DFT results

Calculations on Al₄C₅Si₂ [C2/c] with r²SCAN yield a volume of 11.0 Å³/atom.
Calculations on the GeOs₅TaTi₃ (12-2) surface [P2₁/m] with r²SCAN yield a work function of 4.73 eV.
With r²SCAN, we obtain for the CaHf₂N₃ (010) surface [Fddd] a surface energy of 1.31 J/m2.
With r²SCAN, we obtain for B₄Nb₃W [Amm2] a net magnetic moment of 0.00 μB/atom.
Measurements on GdFeO3 (Pnma) find a density of 7.531 g/cm³ (single crystal, X-ray density, X-ray diffraction). With r²SCAN, we obtain for GdFeO3 [Pnma] a density of 7.56 g/cm³, an energy above competing phases of -4 meV/atom and a cohesive energy of 6.20 eV/atom.
With r²SCAN, we obtain for AlBi₂O₂Ti₇ [I4/mmm] a net magnetic moment of 0.00 μB/atom.
Calculations on AlO₄Re [P2/c] with r²SCAN yield a density of 8.06 g/cm³, an energy above competing phases of 75 meV/atom and a cohesive energy of 6.05 eV/atom.
With r²SCAN+rVV10, we obtain for the Cs₂O₇Sc₄ (100) surface [C2/m] an ionization energy of 2.78 eV.
Calculations on Ge₂HfN₄ [P4₁22] with r²SCAN yield a net magnetic moment of 0.00 μB/atom.
With GW (G0W0 from r²SCAN), we obtain for K2MgSe2 [Ibam] (start: r²SCAN) a calculated band gap of 4.47 eV.
Calculations on the GeMnZr (101) surface [Pnma] with r²SCAN yield a work function of 3.59 eV.
Calculations on Cu2Ni2Te5Se [Pmmn] with r²SCAN yield a formation energy of -0.11 eV/atom.
With r²SCAN, we obtain for C₂CoTh [Amm2] a net magnetic moment of 0.00 μB/atom.
Calculations on AlGa₂Pt₂ [P-3m1] with r²SCAN+rVV10 yield a shear modulus of 61 GPa and a Young's modulus of 164 GPa.
With r²SCAN+rVV10, we obtain for CsRh₄₈Te₈ [P4mm] an elongation of the equilibrium shape of 1, a flatness of the equilibrium shape of 6.42, a share of the equilibrium shape on its main form of face of 77 %, a mean surface energy of the equilibrium shape of 0.68 J/m², a formation energy of a 5 nm particle of 0.071 eV per atom and a sphericity of the equilibrium shape of 0.55.
Calculations on the KTe₃V₃ (001) surface [P-1] with r²SCAN+rVV10 yield a surface energy of 0.27 J/m2.
With r²SCAN+rVV10, we obtain for Ba₂Mg₂Sb₂Te [R-3m] a bulk modulus of 38 GPa.
With r²SCAN, we obtain for As₆Ca₈Cd₇Se₆ [Cm] a volume of 25.0 Å³/atom.
Calculations on GeS₂ [I-4] with HSE06 yield a calculated least direct gap of 3.72 eV.
Calculations on Al₇BO₂₈TiV₇ [P1] with HSE06 yield a volume of 10.9 Å³/atom.
With r²SCAN+rVV10, we obtain for Be₄Se₃Te [P3m1] a calculated band gap of 2.43 eV.
With r²SCAN, we obtain for the (01-15) surface of SrCa3Zr16C12N8 [R-3m] a surface energy of 1.38 J/m2.
Calculations on As₃CsSi₂₅ [P3m1] with r²SCAN yield a density of 2.86 g/cm³, an energy above competing phases of 82 meV/atom, a cohesive energy of 4.35 eV/atom and a states at Fermi level of 0.19 per eV per atom.
Calculations on Tb2Tc3Ga [P63/mmc] with r²SCAN yield a bulk modulus of 152 GPa.
With r²SCAN, we obtain for AlPt₅Ta [P4/mmm] a density of 17.74 g/cm³, an energy above competing phases of 4 meV/atom, a cohesive energy of 6.53 eV/atom and a states at Fermi level of 0.19 per eV per atom.
Calculations on AuBi₄Mo₂O₁₆Re [P1] with r²SCAN yield a bulk modulus of 39 GPa.
Calculations on CoNi3Si6P2 [R-3m] with r²SCAN yield a net magnetic moment of 0.00 μB/atom.
Calculations on Mn₄Ni₇Si₆ [Im-3m] with r²SCAN yield a net magnetic moment of 0.00 μB/atom.
With r²SCAN, we obtain for Dy11Y5O24 [P1] (remark: 4f moments left out) a net magnetic moment of 0.00 μB/atom.
With r²SCAN, we obtain for Y2HfN2Se2 [I41/acd] a shear modulus of 63 GPa and a Young's modulus of 154 GPa.
With r²SCAN, we obtain for Hf₂O₅Tl₂ [P-1] a volume of 16.5 Å³/atom.
With r²SCAN, we obtain for the (102) surface of chalcopyrite CdSiAs2 [I-42d] a surface energy of 0.65 J/m2.